amorphous InGaZnO_x (In/Ga/Zn molar ratio 5/1/3), O atom (bonded to 2 In and 2 Zn; 3.43 Å from the defect) at an O vacancy (charge +2; the missing O was bonded to 2 In and 1 Zn; nearest metals Zn at 2.2 Å, In at 2.3 Å, In at 2.7 Å, Zn at 3.2 Å and In at 3.3 Å) by HSE06 on r2SCAN geometries (remark: such values missed their lab check; a learned potential made the glass; the sign means little, as η is near 1) → quadrupole coupling C_Q of ¹⁷O -2.15 MHz
amorphous InGaZnO_x (In/Ga/Zn molar ratio 3/1/1), O atom (bonded to 3 In and 1 Zn; 3.04 Å from the defect) at interstitial H (charge -1; as a hydroxyl; nearest metals In at 2.7 Å, In at 2.8 Å, In at 2.9 Å, In at 3.0 Å and Zn at 3.1 Å) by r2SCAN (remark: such values missed their lab check; a learned potential made the glass; metals trap two of the electrons, and in HSE06 such forms are almost never as stable as charge +1; includes a lasting rearrangement of the glass) → quadrupole coupling C_Q of ¹⁷O 2.61 MHz, field-gradient asymmetry η 0.88
a-InGaZnO₄ cooled at a rate of 270 × 10¹² K/s, O atom (bonded to 1 In, 2 Ga and 1 Zn; to 1 In and 2 Ga without the defect; 3.91 Å from the defect) at an O vacancy holding one H (charge -1; as H on metal; the missing O was bonded to 1 In and 3 Zn; nearest metals In at 1.6 Å, In at 1.8 Å, Zn at 2.0 Å, Zn at 3.6 Å and In at 3.9 Å) by r2SCAN (remark: such values missed their lab check; a learned potential made the glass; metals trap two of the electrons, and in HSE06 such forms are almost never as stable as charge +1; includes a lasting rearrangement of the glass) → quadrupole coupling C_Q of ¹⁷O 3.24 MHz, field-gradient asymmetry η 0.56
amorphous gallium-zinc oxide (5:1 Ga:Zn), O atom (bonded to 3 Ga; 3.90 Å from the defect) at interstitial H (charge +1; as a hydroxyl; nearest metals Ga at 2.5 Å, Zn at 2.6 Å, Ga at 2.8 Å, Ga at 3.4 Å and Zn at 3.5 Å) by r2SCAN (remark: such values missed their lab check; a learned potential made the glass; includes a lasting rearrangement of the glass) → quadrupole coupling C_Q of ¹⁷O 5.85 MHz, field-gradient asymmetry η 0.68